DFT results

Se (C2/m)
functional: DFT-LDA
energy relative to the P3121 structure: 64.73 meV/atom

high quartz (SiO2)
functional: DFT (PBE)
energy relative to the P3121 structure: 2.22 meV/atom

cubic HgTe (F-43m)
functional: DFT (PBEsol)
energy relative to the P3121 structure: -44.26 meV/atom

alpha-quartz GeO2 (P3221)
functional: DFT (PBEsol)
energy relative to the P3121 structure: 0.00 meV/atom

AlNO4 (I-4)
functional: DFT (r2SCAN)
remark: doubtful: it includes the strain energy of another functional's geometry
energy relative to the P3121 structure: -37.08 meV/atom

NaCl-type HgSe
functional: DFT (PBE)
remark: doubtful: it includes the strain energy of another functional's geometry
energy relative to the P3121 structure: 2.56 meV/atom